Calculated properties

ordered GaSe0.5S0.5, neutral Se vacancy (V(Se)) in a sheet, 36-atom supercell by rev-vdW-DF2 (remark: doubtful) => IP 5.96 eV
zinc-blende gallium phosphide (110) [F-43m, cubic], 7.7 Å thick film by DFT-r2SCAN (remark: doubtful: it includes the strain energy of another functional's geometry) => surface formation energy 0.89 J m-2; vs measured: surface energy = 0.94 J/m² ((110) face, fracture energy, fracture experiments)
ordered Sn0.5Ge0.5O2 (110) [I41md, tetragonal], 9.2 Å thick film by HSE06@PBE => electron affinity χ 6.06 eV
In1 Sb1 Se3 [R3m, rhombohedral], two-dimensional (2D) nanosheet, 1-layer by vdW-DF-cx => cleaving energy 0.35 J m-2
yttrium bismuth oxide (YBiO4) [I41/amd, tetragonal], Lu replacing Y (Lu(Y)), substituted fraction x = 1/4 by HSE06@PBE (remark: doubtful) => computed widest DOS gap near the Fermi level EF 2.499 eV
ScHgGaO4 [R3m], (11-20) surface, 6.7 Å film by DFT-PBEsol => IP 6.35 eV
C1 Ge3 Si4 [Pm, monoclinic] by GFN1-xTB (tight binding) => atomic volume 19.8 Å³ per atom
Fe3C2 [I4/mmm] by SevenNet-l3i5 (machine-learned potential) (remark: doubtful: it relaxed to a cell whose proportions differ from the given one's by over 8%) => Voigt–Reuss–Hill shear modulus 45.66 GPa, Young's modulus (Voigt–Reuss–Hill average) 131.1 GPa, second-order elastic constant C11 436.9 GPa, second-order elastic constant C12 255.6 GPa, second-order elastic constant C13 265.5 GPa, second-order elastic constant C33 621.6 GPa
AuInGe2N4 [I-4] by DFT-PBEsol => electronic density of states near the Fermi level (within about 0.4 eV) 0.061 states/eV per atom
3R-TaS2 [R3m], sheet, 3 layers by DFT (LDA) => electronic density of states near the Fermi level (within about 0.2 eV) 0.743 states/eV per atom
PbMgO2 [P4/nmm], (100) surface, 9.6 Å film by LAK => IP 5.15 eV
NaPd3O4 [Pm-3n], Cd substituting for Na, 1 in 4 by PET-OMAD-S (machine-learned potential) => substitution energy 0.94 eV
Mo-Co compound MoCo, thin (101)-oriented layer, roughly 8 Å in thickness, a {111} face of the cubic parent, outermost cobalt substituted with rhodium by DFT-PBEsol => average nearest-neighbor distance ⟨dNN⟩ 2.555 Å, out-of-plane distance between the outermost atoms 6.479 Å, nearest-neighbour distance from a substitution site to the rest of the slab 2.599 Å
beta-GaSe [P63/mmc] by r²SCAN+D3(BJ) (remark: doubtful) => CBM effective mass 0.14 m_e; vs measured: electron mass = 1.6 m_e (hexagonal, along c)
Ga2NP [R3m], (11-20) surface, 5.3 Å film by PBE+D3(BJ) (remark: doubtful: it includes the strain energy of another functional's geometry) => surface formation energy 0.98 J m-2
CaCd2P2 [P-3m1], (11-20) surface, 4.3 Å film by DFT-r2SCAN => electron affinity χ 3.35 eV
germanium diselenide (100) [Fdd2, orthorhombic], 6.9 Å thick film by HSE06@PBE => electron affinity χ 4.01 eV
yttrium orthoaluminate (11-20) [R-3c, rhombohedral], 8.0 Å thick film by DFT-PBE => IP 6.36 eV
niobium arsenide (110) [I41md, tetragonal], 8.5 Å thick film by DFT (LDA) => average nearest-neighbor distance ⟨dNN⟩ 2.542 Å, slab thickness between the outermost nuclei 7.503 Å, closest atom–atom distance 2.458 Å
Cs3KCl4 [Pm-3m] by DFT-HSE06 => computed electronic band gap 5.95 eV
β-Si3N4 [P63/m], (0001) surface, 5.9 Å film by WC (remark: doubtful: it includes the strain energy of another functional's geometry) => surface formation energy 2.89 J m-2; vs measured: Si3N4 (phase not stated): mean surface energy = 1.8 J/m² (clean powder)
cesium lithium sulfide (CsLiS) [P63/mmc, hexagonal] by PET-OMAD-S (machine-learned potential) => atomic volume 26.3 Å³ per atom
ordered MgS0.25Se0.75 (11-20) [P-6m2, hexagonal], 11.1 Å thick film by HSE06@PBE => computed Eg (direct) 3.093 eV
As1 Ga2 N1 [P-4m2, tetragonal] by PBE+D3 => mixing enthalpy with respect to F-43m GaAs and F-43m GaN 294.4 meV atom⁻¹